Simulation summary

Crystal  Symmetry  Functional  Volume per atom [A^3/atom]
Y2ZrO5  P21/c  r2SCAN meta-GGA  13
orthorhombic Mg2Al2O5  #46  r2SCAN meta-GGA  10